Computed values

Within r2SCAN, CuMoSi$_2$ in C2/m, No. 12 is found to have a density of 6.93 g/cm³, an energy above competing phases of 33 meV/atom, a cohesive energy of 5.04 eV/atom and a states at Fermi level of 0.16 per eV per atom. AlNiBa$_2$N$_3$ in Pbca, No. 61 was studied in r2SCAN, where its theoretical band gap equals 1.19 eV. Within r2SCAN, ZnBe3P2N6 in P1 is found to have a formation energy of -0.96 eV/atom. Within PBEsol, PdHf$_4$ in I4/mmm, No. 139 is found to have a density of 13.66 g/cm³, an energy above competing phases of 36 meV/atom and a states at Fermi level of 0.99 per eV per atom. SrCdAlF7 in Pbca was studied in r2SCAN, where its volume equals 12.5 Å³/atom. Within r²SCAN+rVV10, AgAsSe$_2$ in Cm, No. 8 (non-spin-polarized) is found to have a density of 6.57 g/cm³, a cohesive energy of 3.01 eV/atom and a states at Fermi level of 0.011 per eV per atom. Within r2SCAN, Mo$_2$O$_3$ in Pbcn, No. 60 is found to have a theoretical least direct gap of 0.20 eV and a theoretical band gap with spin-orbit coupling of 0.06 eV. Within PBEsol+DMFT at 600 K with a fixed double counting, paramagnetic, TiVSb in Pnma is found to have a paramagnet's gap by DMFT of 0.0 eV, a mass enhancement by DMFT of 1.32, an electronic heat capacity coefficient γ by DMFT, per formula unit of 6.8 mJ/(mol K²), a largest instantaneous local moment along one axis by DMFT of 1.95 μB and a paramagnet's largest lasting local moment along one axis by DMFT of 0.28 μB. The (10-12) surface of Li2Fe2Ru2O9 in P-3c1 was studied in r2SCAN, where its surface energy equals 1.19 J/m2. Within r2SCAN, Cm$_6$NiTe$_2$ in P-62m, No. 189 is found to have a density of 11.82 g/cm³, an energy above competing phases of 25 meV/atom, a cohesive energy of 4.25 eV/atom and a states at Fermi level of 0.67 per eV per atom. MgSmBa$_2$N$_3$ in P4/mmm, No. 123 was studied in r2SCAN, where its volume equals 20.9 Å³/atom. Cu2MgO4 in I41/amd was studied in r2SCAN, where its shear modulus equals 29 GPa and its Young's modulus equals 79 GPa.